Simulation summary

* AlH(N(CH₃)₂) on the Al-terminated Al₃Ta(110) surface: rev-vdW-DF2 shortest Al–Ta bond length between adsorbate and surface 2.70 Å, minimum Al-Al bond length between adsorbate and surface 2.80 Å, shortest N–Al bond length between adsorbate and surface 2.01 Å, intra-adsorbate Al–N bond length 1.98 Å, intra-adsorbate C–N bond length 1.48 Å, intra-adsorbate Al–H bond length 1.61 Å
* 4H-SiC (P63mc), As on Si's site next to interstitial O, 4H polytype, charge +1, on the Si site with 4 C at 1.88 to 1.89 Å and the C site with 4 Si at 1.88 to 1.90 Å, atom: As with 4 C at 1.89 to 1.93 Å, part of the defect: r2SCAN ΔSCF (remark: such values missed their lab check) As 3d core-level binding energy shift relative to substitutional As on the Si site in charge state +1 -0.15 eV, initial-state As 3d binding-energy shift with respect to the As_Si defect with charge +1 -0.15 eV, final-state relaxation contribution to the As 3d BE shift (reference: As on the Si sublattice at charge +1) 0.00 eV
* reaction TaCl₅(PH₃)(g) + e⁻ → TaCl₅⁺(g) + PH₃(g) + 2e⁻: B2GP-PLYP-D3(BJ)//ωB97X-D3(BJ) (remark: not checked against measurements) thermochemical threshold at 0 K 11.01 eV
* slab model of the orthorhombic Pca21 HfO₂ (100) surface (free-standing, 6 cation layers), bulk P along [001], H₂O surface density of 2 per 25 Å² on each of the two faces: one-shot HSE06 on r2SCAN+rVV10 orbitals and geometries (remark: this method missed its lab check; sensitive to the arrangement of H; the k-mesh can miss a band edge) average bulk-referenced IP of the two surfaces 6.99 eV
* the gas-phase oxidative addition Ni(PF3)3 + SiH4 → NiH(SiH3)(PF3)3: transition-state theory with Eckart tunneling on r2SCAN-D4//ωB97X-D3(BJ) (remark: the same calculation in ωB97M-V missed its lab check on rates; part of the path wasn't followed, so the barrier may be higher; needs a change of spin, so may be far slower; may be far slower at low pressure; a path in another spin may be far faster) common logarithm of the limiting high-pressure second-order rate constant in cm³/(molecule·s) at 100 °C via the triplet pathway -35.0, common logarithm of the limiting high-pressure second-order rate constant in cm³/(molecule·s) at 200 °C via the triplet pathway -30.1, common logarithm of the limiting high-pressure second-order rate constant in cm³/(molecule·s) at 300 °C via the triplet pathway -27.0, common logarithm of the limiting high-pressure second-order rate constant in cm³/(molecule·s) at 400 °C via the triplet pathway -24.7
* heavily tantalum-doped ZnO (P63mc, 2.78% of the zinc replaced, 1.2×10²¹ dopant atoms/cm³), ordered neutral dopants, r2SCAN lattice parameters of the pristine host, site symmetry 3m, spin-orbit coupling neglected: TASK on r2SCAN geometries (remark: not checked against measurements; its carriers are neither clearly free nor bound) centroid of the Ta d resonance in the conduction band with respect to the VBM 4.44 eV, conduction-band Ta d-level bottom (VBM set to zero) 4.00 eV, high-energy edge of the tantalum d level in the conduction band, measured from the top of the valence band 5.20 eV, electron filling of the tantalum d level resonant with the conduction band 0.0 %, Ta character of the Ta d level in the conduction band 50 %
* aqueous cleavage of the B-O bond of [B(OH)3-OSiH3]⁻ (a cluster model of borosilicate glass) by acid hydrolysis with H3O⁺, with 3 extra water molecules treated explicitly, 1 mol L⁻¹ etchant, via a dissociative pathway: ωB97M-V/SMD//B3LYP-D4 (remark: this method missed its lab check) Δ‡G at 25 °C (greatest increase from the reactants or any preceding local minimum) 32.6 kJ mol⁻¹, log10 of the per-bond transition state theory rate in s⁻¹ at 25 °C in 1 M etchant 7.1
* adlayer of atomic N on Al-terminated D023-ZrAl3(110), surface cell area 1.47 nm²: harmonic free energies on RPBE//rev-vdW-DF2 (remark: not checked against measurements; rough, and ignores reactions; a lower bound, as no denser layer was counted) equilibrium θ under N₂ (10 Pa, 200 °C) 10.2 per nm², equilibrium θ under N₂ (10 Pa, 300 °C) 10.2 per nm²